Calculations on Pt4InTe7 (P-3m1) (ISPIN = 1) with r2SCAN+rVV10 yield a volume per atom of 24.9 Å³ per atom.

Calculations on NaMg4 (P-6) with r²SCAN yield a formation energy per atom of 0.01 eV atom⁻¹.

With r²SCAN, we obtain for MgScZrN3 (R3m) a formation energy per atom of -1.73 eV atom⁻¹.

Calculations on AgNbSiS4 (P2/m) with r2SCAN+rVV10 yield a formation energy per atom of -0.81 eV atom⁻¹.